{"compound": "O at an interstitial site in amorphous In-Ga-Zn oxide (In:Ga:Zn = 3:1:2 at. ratio)", "system": "at a site where it rests at charge 0 as a peroxide ion, with O bonded to Zn at 2.02 Å, and O bonded to Zn at 1.93 Å, Ga at 1.98 Å, In at 2.39 Å", "method": "DD-PBE0", "remark": "a learned potential made the glass; not checked against measurements, and a related check on crystals missed; a single hole may be bound too weakly; one site in one model", "(0/-) acceptor level below the conduction band [eV]": 0.94, "(-/2-) double acceptor level below the conduction band [eV]": 1.38, "(0/-) acceptor level above the valence band [eV]": 2.04, "(-/2-) double acceptor level above the valence band [eV]": 1.60}
{"compound": "the gas-phase protolysis ScCl3 + (CH3)3CNH2 → Sc((CH3)3CNH)Cl2 + HCl", "method": "collision-limit rate theory on PW6B95-D3(BJ)//ωB97X-D3(BJ)", "remark": "the same calculation in ωB97M-V missed its lab check on rates; no saddle was found, and the real rate may be far lower; the pair may be trapped as a complex", "log10 k∞ at 100 °C (upper limit, k∞ in cm³ molecule⁻¹ s⁻¹)": -22.7, "log10 k∞ at 200 °C (upper limit, k∞ in cm³ molecule⁻¹ s⁻¹)": -20.1, "log10 k∞ at 300 °C (upper limit, k∞ in cm³ molecule⁻¹ s⁻¹)": -18.4, "log10 k∞ at 400 °C (upper limit, k∞ in cm³ molecule⁻¹ s⁻¹)": -17.3}
{"compound": "amorphous In-Ga-Zn oxide (In:Ga:Zn = 4:1:1)", "system": "Ga atom (bonded to 5 O; 3.87 Å from the defect) at an O vacancy holding one H (charge -1; as H on metal; the missing O was bonded to 3 In and 1 Ga; nearest metals In at 1.6 Å, In at 1.7 Å, In at 2.5 Å, In at 3.3 Å and In at 3.4 Å)", "method": "HSE06 on r2SCAN geometries", "remark": "such values missed their lab check; a learned potential made the glass; it may ionize in a larger cell; metals trap two of the electrons, and in HSE06 such forms are almost never as stable as charge +1", "⁷¹Ga quadrupole coupling constant (C_Q) [MHz]": 14.7}
{"compound": "reactant complex of the gas-phase oxidative addition Ru(dmbd)(CO)2 + HI → RuH(dmbd)I(CO)2", "system": "singlet; dmbd: 2,3-dimethylbutadiene", "method": "ωB97M-V//ωB97X-D3(BJ)", "remark": "not checked against measurements", "H(298 K) − ΣH(free reactants, 298 K) [kJ/mol]": -67.2}
{"compound": "2L MoSSe (SeMoS–SMoSe, AbA BcB stacking)", "system": "site letters run upward, cations lowercase and anions uppercase, external field D/ε0 measured along the upward surface normal, nuclei fixed", "method": "r2SCAN+rVV10", "remark": "not checked against measurements", "calculated energy band gap for an external field strength of 2 V/nm [eV]": 0.894}
{"compound": "SiH4 on α-cristobalite SiO2 (101) with 4.9 OCH3 per square nanometre", "system": "0.61 intact molecules per nm²", "method": "ωB97M-V//r2SCAN+rVV10", "remark": "not checked against measurements", "adsorption energy, defined as E(adsorbate/surface) − E(surface) − E(free adsorbate) [eV]": -0.30}
{"compound": "gaseous germanium tetrabromide (GeBr4)", "system": "Ge atom (bonded to 4 Br), free gas-phase molecule", "method": "r2SCAN on r2SCAN+rVV10 geometries", "Bader charge on Ge in the ground state [e]": 1.50, "net Bader charge of the core-ionized germanium atom, core-hole charge included [e]": 1.32}
{"compound": "a free-standing (100) film of 6 cation layers cut from θ (C2/m) Al2O3", "system": "indexed on a 11.8 × 2.9 × 5.6 Å cell, at -2% biaxial strain, bare", "method": "r2SCAN+rVV10", "remark": "not checked against measurements", "cation layer 1–2 spacing (surface layer = 1, avg. of both sides) [Å]": 2.877, "cation layer 2–3 spacing (surface layer = 1, avg. of both sides) [Å]": 2.934, "cation layer 3–4 spacing (surface layer = 1, avg. of both sides) [Å]": 2.882}
{"compound": "fluorine substituting for oxygen in amorphous indium zinc oxide with In:Zn = 1:3", "system": "in place of an O atom that was bonded to Zn at 1.92 and 2.15 Å and In at 2.17 and 2.43 Å, Fermi level at the bottom of the conduction band, with 1/2 F2 and 1/2 O2 as references", "method": "HSE06", "remark": "a learned potential made the glass; not checked against measurements; one site in one model", "formation energy at charge +1 [eV]": -1.27}
{"compound": "Si(111):H (1 H per top Si)", "system": "etch step (*Si)3Si• + FNO(g) → (*Si)3SiF + NO(g) (the dangling bond taking F from FNO), cell area 1.15 nm²", "method": "HSE06-D3(BJ)//r2SCAN+rVV10", "remark": "this method missed its lab check on barriers; no saddle was found; other bonds change too; semilocal DFT tends to lower or remove radicals' barriers", "overall reaction barrier, taken as the greatest climb from any state to a later one on the energy profile including desorption [eV]": 0.48}
{"compound": "2H-MoSe2 (P63/mmc) with As on 1% of the Se sites (3.2×10²⁰ cm⁻³)", "system": "bulk layered crystal, periodic array of neutral dopants, at the undoped r2SCAN+rVV10 lattice, no spin-orbit coupling", "method": "r2SCAN on r2SCAN+rVV10 geometries", "remark": "not checked against measurements", "ΔEV on doping (host-core aligned) [eV]": 0.041, "valence-band-edge spectral weight after doping [%]": 96, "As share of the VB edge [%]": 1.7, "change in CBM energy due to doping, with the host atom cores as reference [eV]": 0.014, "CBM spectral weight [%]": 99, "As-projected weight of the conduction-band edge [%]": 0.1}
{"compound": "gaseous SiEtCl", "system": "name: chloro(ethyl)silicon", "method": "r2SCAN-D4//ωB97X-D3(BJ)", "remark": "not checked against measurements", "IE_v [eV]": 8.49, "adiabatic IE [eV]": 8.09, "vertical electron affinity [eV]": 0.87, "VDE (anion) [eV]": 1.24}
{"compound": "OSG (SiCOH) with two methyl groups per three Si atoms (modeled as Si27C18O45H54)", "system": "reaction Si-CH3 + HBr → Si-Br + CH4 of one molecule with one Si-CH3 bond, single typical site: bond length 1.85 Å, Si under attack with 3 O and 1 C neighbors, departing C with 3 H and 1 Si neighbors and angles to the bond of 108°, 112° and 113°", "method": "rev-vdW-DF2 on r2SCAN+rVV10 geometries", "remark": "barely checked against measurements; the glass is a bond-switching model; probably about 0.2 eV too low, to judge by coupled cluster on molecules; a higher saddle may lie on the way", "energy of the transition state with respect to the separated reactants (free molecule and glass) [eV]": 1.49, "energy barrier relative to the most stable pre-reaction complex at the bond [eV]": 1.79}
{"compound": "the reaction CHC* → C2* + H* on Al/Co-terminated CoAl(110)", "method": "harmonic transition-state theory on RPBE//rev-vdW-DF2", "log₁₀ of the forward rate constant kf (s⁻¹) at 200 °C": 0.2, "log₁₀ of the forward rate constant kf (s⁻¹) at 300 °C": 2.5, "log₁₀ of the forward rate constant kf (s⁻¹) at 400 °C": 4.1}
{"compound": "isolated neutral Al–Sc diatomic system", "system": "lowest potential curve found, separated-atom asymptote set to zero", "method": "scalar-relativistic Hartree-Fock", "remark": "not checked against measurements", "pair potential V(r) at r = 1 Å [eV]": 78.23, "pair potential V(r) at r = 1.1 Å [eV]": 52.30, "pair potential V(r) at r = 1.2 Å [eV]": 35.19, "pair potential V(r) at r = 1.3 Å [eV]": 24.10, "pair potential V(r) at r = 1.4 Å [eV]": 17.00, "pair potential V(r) at r = 1.5 Å [eV]": 12.40}
{"compound": "aqueous Si(NH2)3-CH2SiH3 + HF2⁻ reaction (Si–C cleavage, SiCN cluster model)", "system": "3 additional explicit water molecules, 1 M etchant, associative mechanism", "method": "PBE0-D3(BJ)/SMD//B3LYP-D4", "remark": "this method missed its lab check; probably overstates the barrier, as another protonated group would leave first", "overall free-energy barrier ΔG‡ (25 °C, largest climb from the reactants or any earlier minimum, even an off-pathway one) [kJ/mol]": 119.8, "log10 of the pseudo-first-order Eyring rate constant per bond in s⁻¹ at 25 °C and 1 mol/L etchant": -8.2}
{"compound": "AlN(0001) with 3/4 ML NH2 and 1/4 ML NH3 on the top-layer Al atoms", "system": "reaction N-H* + HfCp(NMe2)3 → N-Hf(C5H5)(NMe2)2* + HNMe2 (HfCp(NMe2)3 = (cyclopentadienyl)tris(dimethylamido)hafnium), lateral cell area 1.00 nm², under 10 Pa of gas", "method": "transition-state theory on rev-vdW-DF2//r2SCAN+rVV10", "remark": "this method missed its lab check on sticking probabilities; an upper limit; the final products' energy is unknown; the polar slab has an unscreened field; the product isn't quite the equation's", "lg(r_net / s⁻¹) per site, competing pathways excluded, T = 150 °C": -22.2, "lg(r_net / s⁻¹) per site, competing pathways excluded, T = 250 °C": -18.8, "lg(r_net / s⁻¹) per site, competing pathways excluded, T = 350 °C": -16.5, "lg(r_net / s⁻¹) per site, competing pathways excluded, T = 450 °C": -14.8}
{"compound": "formation of Mo(NH2)* and HI* from Mo(NH2)(HI)* on the Mo/N-terminated (001) facet of β-phase Mo2N", "method": "optB88-vdW//rev-vdW-DF2", "remark": "the same calculation in rev-vdW-DF2 missed its lab check", "barrier height from the adsorbed reactant to the transition state [eV]": 0.40}
{"compound": "GaN", "system": "Ga_N center, charge +3, spin 1/2, about Cs symmetry, nucleus: N with 4 Ga at 1.89 to 1.97 Å, 4.21 Å from the atom with the most spin", "method": "r2SCAN on HSE06 geometries", "remark": "this charge is never the stable one; in a test radical the isotropic part was over 25% off the all-electron value", "isotropic hyperfine parameter A_iso of ¹⁴N [MHz]": 4.04, "axial part b of the ¹⁴N hyperfine interaction (A∥ = a_iso + 2b) [MHz]": 0.80}
{"compound": "reaction Ru(CH2CHCH2)2(cod)* → Ru(cyclo[CCH2CH2CHCHCH2CH2CH])(CH2CHCH2)2* + H* on Ru(0001)", "system": "cod: 1,5-cyclooctadiene", "method": "optB88-vdW//rev-vdW-DF2", "remark": "the same calculation in rev-vdW-DF2 missed its lab check; it probably has a faster way to split", "barrier height from the adsorbed reactant to the transition state [eV]": 0.84, "ETS relative to the gas-phase reactant [eV]": -0.61}
{"compound": "beta-Si3N4", "system": "Hf_Si–Mg_Si, defect charge -1, near-Cs geometry, strictly C1", "method": "PBEsol at r2SCAN's lattice", "mean separation of the defect's magnesium atom from 3 neighbouring nitrogen atoms [Å]": 1.921}
{"compound": "interstitial Ga in amorphous Si4O5N2", "system": "charge state +1, EF at midgap, averaged over the lowest-energy site of each cell", "method": "PBEsol on r2SCAN geometries", "remark": "not checked against measurements; a learned potential made the glass", "E_sol (ref. bulk Ga) [eV]": 1.00, "solution energy with a gas-phase Ga atom as reference [eV]": -2.06}
{"compound": "CoCp2 adsorbed on bare Ge(100), with buckled dimers (p(2×2))", "system": "0.78 intact molecules per nm²", "method": "HSE06-D3//r2SCAN+rVV10", "remark": "the same calculation in r2SCAN+rVV10 missed its lab check; partly dissociated, with a bond stretched by over 18%; a dense layer's value rather than a lone molecule's", "adsorption energy, defined as E(adsorbate/surface) − E(surface) − E(free adsorbate) [eV]": -1.51}
{"compound": "elementary step CH3CH(CH3)OH* + * → CH3C(CH3)OH* + H* on Ni(111)", "method": "harmonic transition-state theory on optB88-vdW//rev-vdW-DF2", "remark": "the same calculation in rev-vdW-DF2 missed its lab check on barriers", "log₁₀ of the forward rate constant kf (s⁻¹) at 200 °C": 4.4, "log₁₀ of the forward rate constant kf (s⁻¹) at 300 °C": 5.9, "log₁₀ of the forward rate constant kf (s⁻¹) at 400 °C": 7.0, "300 °C reverse rate constant per site at unit coverages, log10(k/s⁻¹)": 7.5, "log10 of the fraction of gas-phase collisions with the surface that lead to reaction at 300 °C": -4.0}
{"compound": "O2(ads) → 2 O(ads) on Ir(211)", "method": "RPBE//rev-vdW-DF2", "remark": "it probably has a faster way to split", "barrier height from the adsorbed reactant to the transition state [eV]": 0.00, "ETS relative to the gas-phase reactant [eV]": -1.97}
{"compound": "reaction Ni(PF3)4(g) + SiH3CH3(g) → NiSi(s) + 4 PF3(g) + H2(g) + CH4(g)", "method": "CCSD(T) with measured sublimation enthalpies and rev-vdW-DF2's formation energy of the solid", "reaction enthalpy at 298 K [eV]": 0.38}
{"compound": "gas-phase dissociative electron attachment e⁻ + Ni(CO)3(NCMe) → Ni(CO)3⁻ + MeCN", "system": "NCMe: acetonitrile", "method": "B2GP-PLYP-D3(BJ)//ωB97X-D3(BJ)", "remark": "not checked against measurements; the double hybrid and the other functionals disagree; spin-contaminated", "reaction threshold energy from thermochemistry at 0 K [eV]": 0.26}
{"compound": "missing O atom near the interface of noncrystalline Al2O3 with the β-Ga2O3(-201) surface", "system": "at a depth of 4.4 Å in amorphous Al2O3 from interface 2, 3-fold coordinated by Al", "method": "r²SCAN", "remark": "one site in one model; one charge is only metastable; a nearby site is lower; a lower state of another sort isn't counted; a lower structure may be missing; the same calculation in HSE06 missed its lab check", "(+2/+1) charge transition level above the VBM of β-Ga2O3 [eV]": 3.12}
{"compound": "CoSi2", "space_group": "Fm-3m, cubic", "system": "CaF2 prototype, tensile axis ∥ [111], constant hydrostatic P = 8 GPa, other σij relaxed, σ = ε = 0 under pressure alone", "method": "r²SCAN", "remark": "the structure may change to another form before the highest stress; past the first instability in r2SCAN", "length of the most stretched Si–Si bond at 25% tensile strain [Å]": 3.086, "length of the most stretched Si–Si bond at 27.5% tensile strain [Å]": 3.128, "length of the most stretched Si–Si bond at 30% tensile strain [Å]": 3.172, "length of the most stretched Si–Si bond at 32.5% tensile strain [Å]": 3.217, "length of the most stretched Si–Si bond at 35% tensile strain [Å]": 3.258}
{"compound": "gas-phase dissociative ionization e⁻ + Si(vinyl) → Si⁺ + C2H3 + 2 e⁻", "method": "B2GP-PLYP-D3(BJ)//ωB97X-D3(BJ)", "remark": "not checked against measurements", "reaction threshold energy from thermochemistry at 0 K [eV]": 11.41}
{"compound": "surface reaction RhCl(CO)2(ads) + BH2(ads) → Rh(CO)2(ads) + BH2Cl(ads) on Rh(211)", "method": "optB88-vdW//rev-vdW-DF2", "remark": "the same calculation in rev-vdW-DF2 missed its lab check", "E_act vs. separately adsorbed reactants [eV]": 0.79}
{"compound": "Mg and Hf co-doped wurtzite GaN (8.33% and 8.33% of cation sites, respectively)", "system": "film orientation (0001), +2% biaxial strain, single quasi-random Ga40Mg4Hf4N48 supercell, mono-domain", "method": "GGA-PBEsol", "remark": "not checked against measurements", "elastic stiffness constant C11 [GPa]": 278, "elastic stiffness constant C12 [GPa]": 104, "elastic stiffness constant C13 [GPa]": 94, "elastic stiffness constant C33 [GPa]": 269, "elastic stiffness constant C44 [GPa]": 86}